Task: estimate the PBE result for barium titanium tin oxide (Ba3Ti2SnO9) [Amm2, No. 38] (+2.4% [001] uniaxial strain, lateral dimensions fixed) (remark: doubtful).
Answer: hole mass (harmonic mean over directions) 1.483 m_e